Rh(acac)(CO)₂ on the Rh(111) surface with a preadsorbed Zn coverage of 15.9 nm⁻², 1.57 nm² cell, acac: acetylacetonate
functional: rev-vdW-DF2
shortest bond from adsorbate Rh to surface Zn: 3.03 Å
longest C-C bond length within the adsorbate: 1.50 Å
Rh-O bond length within the adsorbate: 2.05 Å
longest C-O bond length within the adsorbate: 1.29 Å
Rh-C bond length within the adsorbate: 1.85 Å